compound  symmetry  system  functional  remark  isotropic part of the ⁴⁷Ti hyperfine tensor [MHz]  dipolar hyperfine constant T for ⁴⁷Ti (A∥ = a$_{iso}$ + 2T) [MHz]  e²qQ/h of ⁴⁷Ti [MHz]  N↑ − N↓ in the atom's Voronoi cell [electrons]
anatase titanium dioxide  #141  H$_{i}$-Mg$_{Ti}$ complex, charge 0, spin 1/2, about Cs symmetry, nucleus: Ti with 6 O at 1.84 to 2.06 Å, 2.06 Å from the atom with the most spin, the higher in isotropic coupling's size of 2 such  PBEsol on HSE06 geometries  this charge is never the stable one  2.68  -0.14  13.2  -0.023